| formula | space group | case | theory | remark | result |
|---|---|---|---|---|---|
| Sb3(AsN2)(N3)8 | P-1 | - | G0W0@r2SCAN (with r2SCAN's spin-orbit coupling added) | - | calculated smallest direct gap from G0W0 with spin-orbit coupling 2.97 eV; calculated offset of the smallest direct gap above the band gap in G0W0 with SOC 0.00 eV |
| MgCdHfTe4 | #82 | - | HSE06 | - | calculated Eg (direct) 2.31 eV; calculated fundamental gap including spin–orbit effects 1.91 eV |
| Sr3Ti14N21 | #143 | - | r2SCAN | - | heat of formation -1.61 eV per atom |
| Na2Ge2O5 | Ima2 | (510) surface | r2SCAN | perhaps lowered by a distortion | surface formation energy 1.00 J/m^2 |
| KGaMo3O8 | P63mc | - | r2SCAN | - | density 4.39 g/cm3; cohesive energy 5.30 eV per atom |
| NaSr4GeSe4 | #81 | Vac_Se⁰, Se-rich limit | r2SCAN | - | E_form 4.94 eV |
| BaSr8Mo3O18 | #1 | - | r2SCAN | - | mean atomic volume 14.4 Å^3/atom |
| Sr16Ti6IrNbO32 | #2 | - | r2SCAN | - | r2SCAN electronic dielectric constant 4.85 |
| K4CuCl5 | P2/c | - | r2SCAN | - | mean atomic volume 30.5 Å^3/atom |
| Ti2O3F2 | Cmmm | (001) surface | r2SCAN+U+rVV10 | - | surface formation energy 0.70 J/m^2 |
| Ti3GeO8 | #115 | - | r2SCAN+U | - | shear modulus G 60 GPa; Young's modulus 164 GPa |
| Ba23HgSb8(BO3)8 | #156 | - | HSEsol | - | calculated fundamental gap including spin–orbit effects 1.19 eV |